Task: estimate the r2SCANh result for the cesium gold calcium telluride CsAuCaTe₂ in Cmme, no. 67.
Answer: theoretical band gap 2.7 eV

Q: What does HSE06 hybrid DFT give for LiYPtPb in F-43m?
A: The theoretical band gap is 0.7 eV.

Q: What does HSE06 hybrid DFT give for the Pd-Ag-Au-In compound Pd₆AgAu₃In₂ in Cm, no. 8?
A: The theoretical band gap is 0.0 eV.

Q: What does CAM-B3LYP give for the lithium lead oxide Li₂PbO₃ in C2/c, no. 15?
A: The theoretical band gap is 5.6 eV.

Task: estimate the r2SCAN meta-GGA result for In₆N₂PAs₃ in P3m1, no. 156.
Answer: theoretical band gap 0.0 eV

Q: What does DD-r2SCANH give for Sr₄PBiO in I4mm, no. 107?
A: The theoretical band gap is 2.1 eV.

Task: estimate the mBEEF result for ZrGa2-type TiAl₂.
Answer: theoretical band gap 0.0 eV

Q: What does MN15 give for ordered Ga₀.₅Al₀.₅N in P3m1, no. 156?
A: The theoretical band gap is 6.0 eV.

Q: What does DFT-LDA give for Ga₇NAs₆ in R3m, no. 160?
A: The theoretical band gap is 0.0 eV.

Q: What does DFT (PBEsol) give for the yttrium zirconium oxide Y₂Zr₂O₇ in C2/m, no. 12?
A: The theoretical band gap is 4.4 eV.

Q: What does DD-r2SCANH give for H₃BOF₄ in P1̄, no. 2 (under an applied pressure of 6 GPa)?
A: The theoretical band gap is 15.0 eV.

Q: What does MS2 give for ordered In₀.₂Ga₀.₈P in R3m, no. 160 (-2% axial strain in the [0001] direction)?
A: The theoretical band gap is 1.4 eV.